According to PET-OMat-S (machine-learned potential), tetragonal CoMoCu (space group P4/nmm, No. 129) has a formation energy of 0.2 eV per atom.